RuNiGe4 (space group R-3m), neutral Ge-on-Ni antisite, 24-atom cell; GGA-PBEsol; mean outward relaxation of the nearest neighbours around the defect 0.157 angstrom; largest atomic shift in the host crystal 0.159 angstrom
ZnGeN2 (space group R3m), neutral Ge-on-Zn antisite, 28-atom cell; GGA-PBE; mean outward relaxation of the nearest neighbours around the defect -0.112 angstrom; largest atomic shift in the host crystal 0.121 angstrom
monoclinic Al2Ga3As2Sb3 (space group Cm), neutral missing Ga atom (next to 1 As and 3 Sb), supercell size: 30 atoms; r²SCAN; mean outward relaxation of the nearest neighbours around the defect -0.314 angstrom; largest atomic shift in the host crystal 0.359 angstrom
hexagonal Sn3Ti5 (space group P63/mcm), neutral missing Ti atom (15-fold site), supercell size: 32 atoms; GGA-PBEsol; mean outward relaxation of the nearest neighbours around the defect 0.004 angstrom; largest atomic shift in the host crystal 0.302 angstrom
GeTe (space group Cm), neutral Ge-on-Te antisite, under -1.6% of biaxial strain in the (10-10) plane, 32-atom cell; GGA-PBEsol; mean outward relaxation of the nearest neighbours around the defect -0.208 angstrom; largest atomic shift in the host crystal 0.314 angstrom
monoclinic AlY2Si2 (space group C2/m), neutral missing Al atom, supercell size: 35 atoms; r²SCAN; mean outward relaxation of the nearest neighbours around the defect -0.040 angstrom; largest atomic shift in the host crystal 0.058 angstrom
trigonal ZrHfSe3Te (space group P3m1), neutral missing Se atom (site 3 of 3), supercell size: 24 atoms; r2SCAN+D3(BJ); mean outward relaxation of the nearest neighbours around the defect 0.055 angstrom; largest atomic shift in the host crystal 0.056 angstrom
rhombohedral BiLi6RbO6 (space group R-3m), neutral missing O atom, supercell size: 28 atoms; GGA-PBE; mean outward relaxation of the nearest neighbours around the defect 0.240 angstrom; largest atomic shift in the host crystal 0.412 angstrom